Simulation summary

Ti2Nb2C3 (space group C2/m) by DFT (PBEsol) -> Debye temperature (elastic) 668.1 K
TiNb3Co4Cu2 (space group Amm2) by PET-OMat-S (machine-learned potential) -> Debye temperature (elastic) 358.3 K
RuWO5 (space group Pmma) by DFT (PBEsol) -> Debye temperature (elastic) 508.4 K
HfZr5O6 (space group P-62m) by DFT (PBEsol) -> Debye temperature (elastic) 565.1 K
Cs2Ga2P2O (space group C2/m) by SevenNet-l3i5 (machine-learned potential) -> Debye temperature (elastic) 174.8 K
AgAu3In4O8 (space group R-3m) by SevenNet-l3i5+D3(BJ) (machine-learned potential) -> Debye temperature (elastic) 256.8 K
MnP-type ZrTe by DFT (r2SCAN) -> Debye temperature (elastic) 293.9 K
Cs2RbMnO4 (space group Imm2) by DFT (PBEsol) -> Debye temperature (elastic) 189.3 K
LaPtSi2 (space group Cmcm) by DFT (PBEsol) -> Debye temperature (elastic) 340.7 K
MoRh2Cu (space group I4/mmm) by DFT (PBEsol) (remark: doubtful: it relaxed to a cell whose proportions differ from the given one's by over 8%) -> Debye temperature (elastic) 441.3 K
Ba3In2Ge4 (space group C2/m) by DFT (PBEsol) -> Debye temperature (elastic) 225.4 K
SrCaMg4Ag2 (space group Pmm2) by PET-OMat-S (machine-learned potential) -> Debye temperature (elastic) 226.1 K
RbKPtTe2 (space group Imm2) by HISS -> Debye temperature (elastic) 141.4 K
CrIrGa2 (space group Fm-3m) by DFT (PBEsol) -> Debye temperature (elastic) 310.8 K
In3Se2 (space group Fdd2) by DFT (PBEsol) -> Debye temperature (elastic) 168.7 K
MgHfTiAg (space group Cmm2) by DFT (PBEsol) -> Debye temperature (elastic) 299.9 K
NbCoAl (space group Pnma) by DFT (PBEsol) -> Debye temperature (elastic) 322.0 K
Sr2FeRuO6 (space group Fm-3m) by PET-OMat-S (machine-learned potential) -> Debye temperature (elastic) 530.2 K
Ti5CuNi2 (space group I4/mmm) by hybrid DFT (HSE06) -> Debye temperature (elastic) 282.7 K
Ti5Pd6Al (space group Immm) by EAM (force field) (remark: doubtful: it relaxed to a cell whose proportions differ from the given one's by over 8%) -> Debye temperature (elastic) 270.3 K
YbPd4Pt (space group Cmmm) by SevenNet-0 (machine-learned potential) -> Debye temperature (elastic) 245.9 K
VZnHgGa (space group Pmmm) by PET-OMat-S (machine-learned potential) -> Debye temperature (elastic) 271.2 K
Mn3Re3Cd2Ge4 (space group Cmmm) by MACE-MPA-0 (machine-learned potential) -> Debye temperature (elastic) 307.6 K
LaY3Si4 (space group Cm) by DFT (r2SCAN) -> Debye temperature (elastic) 408.3 K
Zn4Sn2SiGeN8 (space group Pm) by PET-OMAD-S (machine-learned potential) -> Debye temperature (elastic) 519.5 K
PdPt2Al (space group P4/mmm) by EAM (force field) -> Debye temperature (elastic) 274.2 K
Mg4Se3S (space group P-43m) by PET-OMat-S (machine-learned potential) -> Debye temperature (elastic) 264.2 K
Na2MnBr2Cl2 (space group Pmm2) by DFT (r2SCAN) -> Debye temperature (elastic) 219.3 K
Zr2Mo3Ge4 (space group P21/c) by DFT (PBEsol) -> Debye temperature (elastic) 416.0 K
Y4Co2InGa3 (space group Cm) by PET-OMat-S (machine-learned potential) -> Debye temperature (elastic) 230.7 K
Zr6N2O (space group Pnnm) by DFT (PBEsol) -> Debye temperature (elastic) 476.1 K
BeZnSnGeP4 (space group I-4) by PET-OMAD-S (machine-learned potential) -> Debye temperature (elastic) 408.5 K